{"compound": "TiVI6", "space_group": "P-31m", "system": "+1% uniaxial strain along [0001]", "method": "HSEsol", "largest local magnetic moment (spin contribution) [μ_B]": 2.463}
{"compound": "monoclinic hafnium tungsten tantalum silicide (HfWTa₂Si₄)", "space_group": "Pm", "method": "PET-OMat-S (machine-learned potential)", "bulk modulus B_0 [GPa]": 195}
{"compound": "monoclinic iridium platinum silicide (IrPtSi₂)", "space_group": "P2₁/m", "system": "biaxially strained by +0.75% in the (100) plane", "method": "RPBE", "D(E) averaged from about 0.2 eV below to about 0.2 eV above E_F [states/eV per atom]": 0.134}
{"compound": "orthorhombic germanium monoxide", "space_group": "Cmc2₁", "system": "under 4 GPa", "method": "hybrid DFT (HSE06)", "computed E_gap [eV]": 2.4}
{"compound": "tetragonal Al₂PBr", "space_group": "P4/mmm", "method": "SevenNet-0 (machine-learned potential)", "ΔH_f [eV/atom]": 0.1}
{"compound": "wurtzite silicon carbide", "system": "wurtzite starting geometry", "method": "PET-MAD-S 1.6 (machine-learned potential)", "relative energy vs. the P3m1 polymorph [meV atom⁻¹]": 9.78}
{"compound": "tetragonal magnesium tin oxide (MgSn₅O₆)", "space_group": "P4mm", "system": "biaxially strained by -1.5% in the (001) plane", "method": "HSE06@PBE", "computed smallest valence-to-conduction band gap at the same k-point [eV]": 2.052}
{"compound": "tetragonal potassium scandium silver oxide (KScAg₄O₄)", "space_group": "I4̄m2", "system": "under 5 GPa", "method": "DFT (PBEsol)", "remark": "doubtful", "hole conductivity effective mass (directional harmonic mean) [mₑ]": 1.640}
{"compound": "orthorhombic Fe-Pt-Pd-Ni compound Fe₃PtPdNi", "space_group": "Amm2", "method": "DFT (PBE)", "D(E) averaged from about 0.4 eV below to about 0.4 eV above E_F [states/eV per atom]": 0.784, "spin polarization near the Fermi level [%]": -51.87, "largest local magnetic moment (spin contribution) [μ_B]": 2.916}
{"compound": "rhombohedral Si₃C", "space_group": "R3m", "system": "under 10 GPa", "method": "DFT (r2SCAN)", "cell volume per atom [Å3/atom]": 13}
{"compound": "trigonal iron cobalt oxide (FeCoO₂)", "space_group": "P3m1", "system": "+1.5% strain along [0001], no Poisson relaxation", "method": "DFT (PBEsol)", "magnetic moment [μB/atom]": 1.7}
{"compound": "hexagonal ordered W₀.₇₅Mo₀.₂₅Se₂", "space_group": "P6̄m2", "method": "GFN1-xTB (tight binding)", "remark": "doubtful: it relaxed to a cell whose proportions differ from the given one's by over 8%", "computed smallest valence-to-conduction band gap at the same k-point [eV]": 1.301}